Calculated properties

Li2CaOSe (P4/mmm, #123) by DFT-HSE06 => E_form -2.0 eV per atom